Simulation summary

When the point defect Zn_Ga in Ga1 In1 O4 Zn1 [P2/m, no. 10] (Ga and Zn ordered in rows, charge 0, spin 1/2, about Cs symmetry, nucleus: Zn with 4 O at 1.94 to 1.98 Å, part of the defect, 2.52 Å from the atom with the most spin) is calculated with HSE06, the ⁶⁷Zn electric quadrupole coupling e²qQ/h is 6.60 MHz, the EFG asymmetry parameter η is 0.26, the Voronoi spin population of the atom is 0.009 electrons, the site-projected net spin of s character (PAW sphere) is -0.005 electrons, the p-orbital spin population in the atom's PAW sphere is -0.006 electrons and the Nd↑ − Nd↓ in the atom's PAW sphere is 0.021 electrons.
We ran PBEsol on HSE06 geometries on the In_Zn-V_Zn associate in O1 Zn1 (charge +1, spin 1, about Cs symmetry, nucleus: Zn with 4 O at 1.94 to 2.00 Å, 2.0 Å from the atom with the most spin, mean of 2 alike, the higher in isotropic coupling's size of 2 such) and found that its ⁶⁷Zn electric quadrupole coupling e²qQ/h is 11.9 MHz and its Voronoi spin population of the atom is 0.018 electrons.